DFT results

BaMgS2 (space group Pnma), (100) surface, 7.1 Å film by DFT (PBEsol) => computed smallest direct gap 1.537 eV
In2Al2PSb3 (space group Cm) by HSE06 hybrid DFT => computed smallest direct gap 0.880 eV, hole mass (harmonic mean over directions) 0.168 m_e
HfSnO4, slab model of the (001) surface, roughly 10 angstroms thick, using the ordered phase's crystallographic axes, outermost oxygen atoms replaced by sulfur by HSEsol => computed smallest direct gap 1.928 eV
tetragonal K2CdSnS4(001) surface (space group I-42m, no. 121), film 16.8 angstroms in thickness by vdW-DF-cx => computed smallest direct gap 0.280 eV
diamond cubic Si(311) surface (space group Fd-3m, no. 227), 13.1 Å thick hydrogen-passivated film by N12 => computed smallest direct gap 1.379 eV; vs measured: bulk Si (diamond, Fd-3m): smallest direct gap 3.4 eV (approximate)
monoclinic ordered Ga0.5Al0.5BP2(010) surface (space group Cm, no. 8), film 7.0 angstroms in thickness by optB88-vdW => computed smallest direct gap 1.111 eV
orthorhombic LuInO3 (space group Pnma, no. 62) by HISS+SOC => computed smallest direct gap 5.024 eV
rhombohedral ordered Cd0.8Hg0.2S0.6Se0.4(010) surface (space group R3m, no. 160), film 6.3 angstroms in thickness by r2SCAN meta-GGA => computed smallest direct gap 1.784 eV
KIrS2 (space group R-3m) by HSEsol => computed smallest direct gap 2.420 eV
orthorhombic BaZnOS (space group Pca2_1, no. 29) by HSE06 hybrid DFT => computed smallest direct gap 3.064 eV
orthorhombic SrMg2O3(010) surface (space group Immm, no. 71), film 8.3 angstroms in thickness by r2SCAN meta-GGA => computed smallest direct gap 3.245 eV
ZnSnF6 (space group R-3) by r2SCAN meta-GGA => computed smallest direct gap 4.646 eV
tetragonal Zr2N2O(101) surface (space group I4/mmm, no. 139), film 3.8 angstroms in thickness by HISS => computed smallest direct gap 4.857 eV
rhombohedral ordered AlAs0.4Sb0.6(11-20) surface (space group R3m, no. 160), film 8.4 angstroms in thickness by HISS => computed smallest direct gap 2.004 eV
Pb2O3 (space group R-3), (11-20) surface, 5.8 Å film by HSE06 hybrid DFT => computed smallest direct gap 2.303 eV
2H-WTe2 (space group P63/mmc) by HSE06 hybrid DFT => computed smallest direct gap 1.352 eV